Computed values

Q: What does B3LYP-D4/C-PCM with no outer waters give for [CrCl2(OH)2(H2O)2]⁻ in aqueous solution (octahedral structure, 2S + 1 = 4)?
A: The O–H bond length for the most positively charged H is 0.972 Å, the ZPE is 202.2 kJ/mol and the CN of Cr is 6.

Q: What does B3LYP-D4/C-PCM with no outer waters give for the [In(C5H10NO2S)(H2O)4]2+ cation in aqueous media (pentagonal bipyramidal, singlet, ligand bound by 1 amine N, 1 carboxyl O and 1 thioether S; ligand, in any protonation state: L-methioninate)?
A: The O–H bond length for the most positively charged H is 0.973 Å, the ZPE is 673.0 kJ/mol and the CN of In is 7.